FeTlAl in I4mm, #107 by WC -> net magnetization 0.39 μB per atom
Al5P2AsSb2 in I-4m2, #119 by hybrid DFT (HSE06) -> calculated electronic band gap 1.41 eV